Calculated properties

With LAK on r2SCAN geometries, we obtain for a Ga atom (bonded to 4 O; 2.25 Å from the defect) at an O vacancy (charge +2; the missing O was bonded to 2 Ga and 1 Zn; nearest metals Ga at 2.2 Å, Zn at 2.3 Å, Ga at 2.6 Å, Zn at 3.0 Å and Ga at 3.3 Å) in amorphous InGaZnO4 of low density (5.24 g/cm³) (remark: such values missed their lab check; a learned potential made the glass; the structure isn't a minimum in HSE06; includes a lasting rearrangement of the glass) a quadrupole coupling C_Q of ⁷¹Ga of 19.1 MHz.